compound; symmetry; functional; B_0 [GPa]
orthorhombic YAuSi; Cmc2_1, no. 36; PBEsol; 99
triclinic Ba2CaB2Se3S3; P1, no. 1; PET-OMAD-S (machine-learned potential); 38
Hf4CrN3; P63/mmc; MACE-MPA-0 (machine-learned potential); 196
tetragonal MgCdSc3Ag; I4/mmm, no. 139; PBEsol; 71
cubic Mo6NiRh; Pm-3, no. 200; PBEsol; 277
monoclinic PtSTe; Cm, no. 8; r²SCAN+D3(BJ); 46
LaIrCoP2; I-4m2; PBEsol; 134
trigonal Ta2Mo; P-3m1, no. 164; EAM (force field); 208